{"compound": "w-aluminum nitride", "system": "Fe_i center, charge +1, 3 unpaired electrons", "method": "DFT-r2SCAN", "distance from Fe to N (the 3 nearest N) [Å]": 2.05, "stretching force constant between Fe and N (the 3 nearest N) [eV/Å²]": 7.7, "distance from Fe to Al (the 3 nearest Al) [Å]": 2.24, "stretching force constant between Fe and Al (the 3 nearest Al) [eV/Å²]": 9.7, "distance from Fe to N (the 4th to 6th nearest N) [Å]": 2.40, "stretching force constant between Fe and N (the 4th to 6th nearest N) [eV/Å²]": 0.8}
{"compound": "hexagonal gallium nitride", "system": "Fe_Ga center, charge +1, 4 unpaired electrons", "method": "DFT-r2SCAN", "distance from Fe to N (the 3 nearest N) [Å]": 1.93, "distance from Fe to N (the 4th nearest N) [Å]": 1.94}